At the PET-OMat-S (machine-learned potential) level, HfZr2TiO8 (space group C222, #21) (-0.8% axial strain in the [001] direction) shows an energy relative to the unstrained structure of 0.320 meV atom⁻¹ and a tension-positive uniaxial stress of -0.960 GPa.

According to EAM (force field), Ni2CuAl3 (space group Pm, #6) (biaxially strained by +0.75% in the (100) plane) (remark: doubtful: it relaxed to a cell whose proportions differ from the given one's by over 8%) has an energy relative to the unstrained structure of 0.602 meV atom⁻¹ and a half-trace of the in-plane stress tensor (compression negative) of 0.928 GPa.

According to MACE-MPA-0 (machine-learned potential), SnSi3CGe3 (space group Cm) (-1.5% biaxial strain in the (001) plane) has an energy relative to the unstrained structure of 2.261 meV atom⁻¹ and a half-trace of the in-plane stress tensor (compression negative) of -1.263 GPa.

According to PBE, alpha-WO3 (space group P4/nmm, #129) (+3% strain along [110], no Poisson relaxation) has an energy relative to the unstrained structure of 19.74 meV atom⁻¹ and a tension-positive uniaxial stress of 14.41 GPa.

According to PET-MAD-S 1.6 (machine-learned potential), Ti3Co3Ge2Si (space group P-6) (+2% biaxial strain in the (0001) plane) has an energy relative to the unstrained structure of 7.200 meV atom⁻¹ and a half-trace of the in-plane stress tensor (compression negative) of 4.213 GPa.

At the PET-MAD-S 1.6 (machine-learned potential) level, Co3NiSi8 (space group Cmmm, #65) (biaxially strained by +1% in the (001) plane) shows an energy relative to the unstrained structure of 2.236 meV atom⁻¹ and a half-trace of the in-plane stress tensor (compression negative) of 2.783 GPa.

At the PET-OMat-S (machine-learned potential) level, In2Ga2AlP5 (space group R3m, #160) (biaxially strained by -3.6% in the (0001) plane) shows an energy relative to the unstrained structure of 29.44 meV atom⁻¹ and a half-trace of the in-plane stress tensor (compression negative) of -5.991 GPa.

According to PBE, In6As5Sb (space group Pm, #6) (shear strain of +4.5% between the [010] and [100] directions) has an energy relative to the unstrained structure of 4.896 meV atom⁻¹ and a shear stress σs of 1.150 GPa.

According to r²SCAN, Sc4In3YN8 (space group Pm) (+1.6% biaxial strain in the (001) plane, other dimensions held) has an energy relative to the unstrained structure of 8.807 meV atom⁻¹ and a half-trace of the in-plane stress tensor (compression negative) of 7.317 GPa.

At the GFN1-xTB (tight binding) level, In3P2As (space group P3m1, #156) (biaxially strained by +1% in the (0001) plane) shows an energy relative to the unstrained structure of 1.876 meV atom⁻¹ and a half-trace of the in-plane stress tensor (compression negative) of 1.097 GPa.

At the r²SCAN level, Ba2SnTiO6 (space group P4/mmm) (-0.8% biaxial strain in the (001) plane) shows an energy relative to the unstrained structure of 1.851 meV atom⁻¹ and a half-trace of the in-plane stress tensor (compression negative) of -2.808 GPa.

According to MACE-MPA-0+D3(BJ) (machine-learned potential), SC16 GaAs (under biaxial strain of +3% in the (111) plane, other dimensions fixed) has an energy relative to the unstrained structure of 16.57 meV atom⁻¹ and a half-trace of the in-plane stress tensor (compression negative) of 3.914 GPa.

According to PBE, BaPbZr2O6 (space group Pmm2, #25) (biaxially strained by -1.5% in the (010) plane) has an energy relative to the unstrained structure of 6.001 meV atom⁻¹ and a half-trace of the in-plane stress tensor (compression negative) of -4.313 GPa.

According to PET-MAD-S 1.6+D3(BJ) (machine-learned potential), In2PAs (space group I-42d) (+2.4% biaxial strain in the (100) plane, other dimensions held) has an energy relative to the unstrained structure of 12.34 meV atom⁻¹ and a half-trace of the in-plane stress tensor (compression negative) of 2.953 GPa.

According to PET-OMat-S (machine-learned potential), AgCuAu2Sn2 (space group Immm, #71) (-1.5% axial strain in the [001] direction) has an energy relative to the unstrained structure of 1.019 meV atom⁻¹ and a tension-positive uniaxial stress of -1.116 GPa.

According to MACE-MPA-0 (machine-learned potential), NiO (space group Fm-3m, #225) (biaxially strained by +2% in the (001) plane) (remark: not the ground state) has an energy relative to the unstrained structure of 8.944 meV atom⁻¹ and a half-trace of the in-plane stress tensor (compression negative) of 7.277 GPa.

According to GFN1-xTB (tight binding), In3PAs2 (space group I-4m2) (-1.5% biaxial strain in the (001) plane) has an energy relative to the unstrained structure of 2.191 meV atom⁻¹ and a half-trace of the in-plane stress tensor (compression negative) of -0.864 GPa.

According to GFN1-xTB (tight binding), Ge3Si (space group P6_3mc, #186) (biaxially strained by -0.8% in the (0001) plane) has an energy relative to the unstrained structure of 1.486 meV atom⁻¹ and a half-trace of the in-plane stress tensor (compression negative) of -1.266 GPa.

According to GFN1-xTB (tight binding), SnGe2 (space group C2/m, #12) (biaxially strained by +3% in the (001) plane) has an energy relative to the unstrained structure of 15.44 meV atom⁻¹ and a half-trace of the in-plane stress tensor (compression negative) of 2.965 GPa.

At the PBEsol level, zinc blende ZnS (space group F-43m) (+2% biaxial strain in the (001) plane, other dimensions held) shows an energy relative to the unstrained structure of 7.766 meV atom⁻¹ and a half-trace of the in-plane stress tensor (compression negative) of 3.133 GPa.

At the MACE-MPA-0 (machine-learned potential) level, TiSi (space group Cmmm) (+1% biaxial strain in the (010) plane) shows an energy relative to the unstrained structure of 1.029 meV atom⁻¹ and a half-trace of the in-plane stress tensor (compression negative) of 0.960 GPa.

According to GFN1-xTB (tight binding), Co3ZnSi5 (space group P3m1, #156) (biaxially strained by +3.6% in the (0001) plane) has an energy relative to the unstrained structure of 23.31 meV atom⁻¹ and a half-trace of the in-plane stress tensor (compression negative) of 6.676 GPa.

According to EAM (force field), L12 Ni3Fe (space group Pm-3m, #221) (biaxially strained by +1% in the (001) plane) has an energy relative to the unstrained structure of 2.144 meV atom⁻¹ and a half-trace of the in-plane stress tensor (compression negative) of 3.117 GPa.

At the PBEsol level, MgZn3O4 (space group P3m1, #156) (biaxially strained by +2.4% in the (11-20) plane) shows an energy relative to the unstrained structure of 8.017 meV atom⁻¹ and a half-trace of the in-plane stress tensor (compression negative) of 4.647 GPa.